Simulation summary

According to DFT-r2SCAN, TaIrZn (space group Imm2) has a density of states within about 0.2 eV of the Fermi energy of 0.507 states/eV per atom, a Fermi velocity averaged over the Fermi surface of 5.174 10⁵ m/s, an isotropically averaged Drude plasma energy of 5.049 eV and a direction-averaged ρλ of 11.07 10⁻¹⁶ Ω m².

According to MS2, Hf2AlB6 (space group P6/mmm) has a density of states within about 0.2 eV of the Fermi energy of 0.150 states/eV per atom.

According to AM05, ZrTiWSi6 (space group P2) has a density of states within about 0.2 eV of the Fermi energy of 0.258 states/eV per atom.

At the DFT-HSE06 level, InAl2NAs2 (space group Cm) shows a density of states within about 0.2 eV of the Fermi energy of 0.019 states/eV per atom.